C2 Mn1 W1 (P6_3/mmc, no. 194)
functional: LDA
remark: without LO-TO splitting
top optical phonon: 773 cm⁻¹

C2 F6 Hg2 O6 S2 (P-1, no. 2), at 3 GPa
functional: r2SCAN+D3(BJ)
remark: without LO-TO splitting
top optical phonon: 1267 cm⁻¹

ordered GeSe0.5Te0.5, ultrathin sheet, biaxial strain ε_∥ = +0.75%
functional: GGA-PBEsol
remark: without LO-TO splitting
top optical phonon: 227 cm⁻¹

Co1 In2 (Fm-3m, no. 225)
functional: HSE06
remark: doubtful: a missing or small moment may come from starting with too little spin, or none; without LO-TO splitting
top optical phonon: 185 cm⁻¹

As1 Br1 Sr2 (R-3m, no. 166)
functional: SevenNet-l3i5 (machine-learned potential)
remark: without LO-TO splitting
top optical phonon: 149 cm⁻¹

Pt2Zn4InSi (P-6m2)
functional: PET-OMAD-S (machine-learned potential)
remark: without LO-TO splitting
top optical phonon: 268 cm⁻¹

Ca1 Cr2 In4 (I4/mmm, no. 139)
functional: GGA-PBEsol
remark: not the ground state; without LO-TO splitting
top optical phonon: 225 cm⁻¹

C1 Cu1 Mn1 Sc2 (P4/mmm, no. 123)
functional: LDA
remark: not the ground state; doubtful; without LO-TO splitting
top optical phonon: 842 cm⁻¹

Al2 Cu3 Ti1 (P6_3/mmc, no. 194)
functional: EAM (force field)
remark: doubtful: it relaxed to a cell whose proportions differ from the given one's by over 8%; without LO-TO splitting
top optical phonon: 276 cm⁻¹

Ag4 Sc5 Zn1 (P4/mmm, no. 123)
functional: PET-OMAD-S (machine-learned potential)
remark: without LO-TO splitting
top optical phonon: 214 cm⁻¹

As2 Cl1 F1 H8 (F-43m, no. 216)
functional: GGA-PBEsol
remark: without LO-TO splitting
top optical phonon: 2087 cm⁻¹

Al4 Co1 Mn4 Ni7 (P-43m, no. 215)
functional: SevenNet-0 (machine-learned potential)
remark: without LO-TO splitting
top optical phonon: 281 cm⁻¹

Al4 Fe3 Ru1 (P4/mmm, no. 123)
functional: PET-OMat-S (machine-learned potential)
remark: without LO-TO splitting
top optical phonon: 333 cm⁻¹

Mo1 N4 V2 Zr1 (P-6m2, no. 187)
functional: HSE06
remark: without LO-TO splitting
top optical phonon: 613 cm⁻¹

As1 In1 Pd2 Zr2 (I-42d, no. 122)
functional: PET-OMAD-S (machine-learned potential)
remark: without LO-TO splitting
top optical phonon: 225 cm⁻¹

TaMoCo6 (I4mm)
functional: SevenNet-0 (machine-learned potential)
remark: without LO-TO splitting
top optical phonon: 223 cm⁻¹